Crystal & Space group & Case & Functional & Result \\
\hline
triclinic NbS3 & - & at T = 300 K & r²SCAN+rVV10 & median v_g (heat carriers, highest-κ direction) 2.8 km s⁻¹; median τ_ph (heat carriers, highest-κ direction) 17 ps \\
epsilon-VO(PO4) & No. 9 & at T = 600 K & r²SCAN & median v_g (heat carriers, highest-κ direction) 3.1 km s⁻¹; median τ_ph (heat carriers, highest-κ direction) 2.7 ps \\
NaNdS2 & R-3m & at 600 K & r²SCAN & median v_g (heat carriers, highest-κ direction) 1.8 km s⁻¹; median τ_ph (heat carriers, highest-κ direction) 3.0 ps \\
CsErSiS4 & No. 19 & at T = 600 K & r²SCAN+rVV10 & median v_g (heat carriers, highest-κ direction) 1.2 km s⁻¹; median τ_ph (heat carriers, highest-κ direction) 3.3 ps \\
SrSc2O4 & No. 62 & at T = 300 K & r²SCAN & median group velocity of heat-carrying phonons along the direction of lowest thermal conductivity 3.3 km s⁻¹; median relaxation time τ of the heat carriers in the most thermally resistive direction 15 ps \\
FeI2 & No. 12 & at T = 300 K & r²SCAN+U+rVV10 & median group velocity of heat-carrying phonons along the direction of lowest thermal conductivity 1.1 km s⁻¹; median relaxation time τ of the heat carriers in the most thermally resistive direction 26 ps \\
Al5As2PSe3 & No. 25 & at T = 600 K & r²SCAN & median group velocity of heat-carrying phonons along the direction of lowest thermal conductivity 1.9 km s⁻¹; median relaxation time τ of the heat carriers in the most thermally resistive direction 32 ps \\
BaGdCuSe3 & No. 63 & at T = 300 K & r²SCAN+rVV10 & median v_g (heat carriers, highest-κ direction) 1.6 km s⁻¹; median τ_ph (heat carriers, highest-κ direction) 11 ps \\
KMgBi & No. 129 & at T = 300 K & r²SCAN+rVV10 & median group velocity of heat-carrying phonons along the direction of lowest thermal conductivity 1.1 km s⁻¹; median relaxation time τ of the heat carriers in the most thermally resistive direction 31 ps \\
PSe & No. 14 & at T = 300 K & r²SCAN+rVV10 & median v_g (heat carriers, highest-κ direction) 1.2 km s⁻¹; median τ_ph (heat carriers, highest-κ direction) 7.1 ps \\
BiAlS3 & No. 14 & at T = 300 K & r²SCAN+rVV10 & median v_g (heat carriers, highest-κ direction) 1.4 km s⁻¹; median τ_ph (heat carriers, highest-κ direction) 18 ps \\
LiMn(CO3)2 & No. 2 & at T = 300 K & r²SCAN+U & median group velocity of heat-carrying phonons along the direction of lowest thermal conductivity 2.2 km s⁻¹; median relaxation time τ of the heat carriers in the most thermally resistive direction 3.4 ps \\